Task: estimate the DFT (PBEsol) result for Cu_Ni (site 1 of 2) in RuPtNi2Al4 (P4/mmm, tetragonal) (1 in every 8 substituted).
Answer: density of states within about 0.4 eV of the Fermi level 0.379 states/eV per atom